First-principles data

According to HSE06, Ir_Si in 3C-carborundum (F-43m, #216) (total magnetic moment 0 μB for q = +1 and 1 μB for q = 0) (remark: from an extrapolated curve; such barriers missed their lab check, and real ones can be far lower) has a ΔEb for electron capture, q = +1 (classical, from potential energy curves along the configuration coordinate) of 0.01 eV.
According to HISS, Mn_Ti in anatase titanium(IV) oxide (total magnetic moment 2 μB for q = +1 and 3 μB for q = 0) (remark: the same atoms are lower as another defect; the spin is unsure; may be a broken-symmetry spin state; such barriers missed their lab check, and real ones can be far lower) has a ΔEb for electron capture, q = +1 (classical, from potential energy curves along the configuration coordinate) of 0.59 eV and a Marcus barrier for conduction-band electron capture by the +1 charge state of 0.48 eV.
At the HSE06 level, a Hf_In-Fᵢ pair in indium gallium zinc oxide (P2/m, #10) (with an ordered cation distribution, In sublattice site surrounded by 6 O at 2.19 Å on average, net spin moment 1 μB when the charge is +1 and 0 μB when it is 0, in a metastable geometry when it is +1) (remark: such barriers missed their lab check, and real ones can be far lower) shows a ΔEb for electron capture, q = +1 (classical, from potential energy curves along the configuration coordinate) of 0.08 eV.
According to HSE06, Ir on Zr's site in monoclinic ZrO2 (P21/c) (net spin 2 μB at charge +1 and 1 μB at charge 0) (remark: the spin is unsure; from an extrapolated curve; such barriers missed their lab check, and real ones can be far lower) has a ΔEb for electron capture, q = +1 (classical, from potential energy curves along the configuration coordinate) of 2.22 eV.
According to r2SCAN, a Cd_Ga-V_Ga pair in gallium mononitride (total magnetic moment 2 μB for q = +2 and 1 μB for q = +1) (remark: the same atoms are lower as another defect; one charge would lose its carrier to a band; such barriers missed their lab check, and real ones can be far lower) has a classical h⁺ capture barrier (CCD curve crossing, q_initial = +1) of 0.13 eV.
According to HISS, Tc on Si's site in beta-Si3N4 (P63/m) (net spin 1 μB at charge -2 and 0 μB at charge -3, in a metastable form at charge -2) (remark: one charge is never the lowest (negative U); such barriers missed their lab check, and real ones can be far lower) has a ΔEb for electron capture, q = -2 (classical, from potential energy curves along the configuration coordinate) of 1.45 eV and a Marcus barrier for conduction-band electron capture by the -2 charge state of 1.22 eV.
At the HSE06 level, Mo_Al in aluminium nitride (total magnetic moment 4 μB for q = -1 and 5 μB for q = -2) (remark: such barriers missed their lab check, and real ones can be far lower) shows a ΔEb for electron capture, q = -1 (classical, from potential energy curves along the configuration coordinate) of 0.04 eV and a Marcus barrier for conduction-band electron capture by the -1 charge state of 0.04 eV.
According to r2SCAN, an Al_Si-Sn_Si pair in quartz (silicon(IV) oxide) (P3₂21, #154) (spin-polarized, total moment 2 μB at charge state +1 and 1 μB at charge state 0, not the lowest-energy structure but a metastable one at charge state 0) (remark: one charge would lose its carrier to a band; depends on the cell's size; such barriers missed their lab check, and real ones can be far lower) has a classical h⁺ capture barrier (CCD curve crossing, q_initial = 0) of 0.23 eV.